Computed values

r²SCAN predicts that Li6Cu8Zn15 in R-3m has a B0 of 94 GPa, a G-modulus of 41 GPa and an E-modulus of 107 GPa.
r²SCAN gives Sn6As2P3S (100) in Cmmm (alternate slab termination) a work function Φ of 4.34 eV.
r²SCAN gives SrCeO3 in Pnma a volume of 15.9 Å³ per atom.
at 0 K, r²SCAN+rVV10 predicts that Sr2SnSe3 in Imm2 has a maximum clamped Pockels coefficient r^S of 97.90 pm/V, a n³r^S in the optimum orientation of 2929.3 pm/V and a largest clamped electro-optic figure of merit n³r/ε with ε along the field of 69.18 pm/V.
HSE gives AgSnCl3 in R3c a theoretical direct gap Eg^dir of 4.28 eV.
G0W0 with spin-orbit coupling predicts that CsZn2AsH2 in P-3m1 has a theoretical electronic band gap of 1.77 eV.
r²SCAN, of the electrons alone, at long wavelengths gives TlLuF6 in R-3 an optical refractive index of 1.522 and a birefringence δ of 0.024.
crystal optics for second-harmonic generation (r²SCAN's bands, shifted to HSE06's gap) predicts that Li2Al2SiS6 in Fdd2 (wavelength: 1064) has a birefringent walk-off at the best phase-matching orientation for a 1064 nm pump of 1.1 degrees, an optical birefringence at 1064 nm of 0.064 and a short-wavelength phase-matching limit of the SHG output of 488 nm.
rev-vdW-DF2 predicts that monoclinic magnesium tungstate has a magnetization M of 0.00 μ_B/atom.
r²SCAN gives calcium monophosphide (CaP) in P-62m an electron DOS mass of 0.86 m_0, an electron effective mass in the lightest direction of 0.12 m_0, an electron effective mass in the heaviest direction of 2.70 m_0, a splitting between the lowest and next conduction bands at the conduction band minimum of 0.38 eV, a valence-band DOS effective mass of 0.86 m_0 and a mh* along the lightest direction of 0.39 m_0.
r²SCAN gives V-phase Nb4Ni4Si7 an E_f of -0.65 eV atom⁻¹.
r²SCAN predicts that Ba6B14O27 in C2 (remark: without LO-TO splitting) has a highest optical phonon frequency at Γ of 1565 1/cm.
GGA-PBEsol predicts that B2 MgRh has an E_f of -0.38 eV atom⁻¹.
Boltzmann equation in PBEsol predicts that delafossite LaCuO2 in R-3m (temperature: 300) has a directionally averaged phonon thermal conductivity at room temperature calculated with PBEsol of 13.2 W/mK.
r²SCAN+U+rVV10 predicts that Cs2CdVBr6 in Fm-3m has a CBM effective mass of 0.31 m_0.
r²SCAN predicts that Li6Au3In2Sb in I-4m2 has a mass density of 7.94 g/cc, an energy relative to the most stable decomposition products of 32 meV atom⁻¹, an E_coh per atom of 2.81 eV atom⁻¹ and an electronic DOS g(EF) of 0.24 per eV per atom.